Q: What does GLLB-SC give for Pb<sub>2</sub>AlBiO<sub>6</sub> (Fm-3m) (at 8 GPa)?
A: The calculated minimum direct band gap is 2.179 eV.

Task: estimate the MACE-MPA-0 (machine-learned potential) result for Ga2ScAlO6 (R-3).
Answer: formation enthalpy -2.63 eV per atom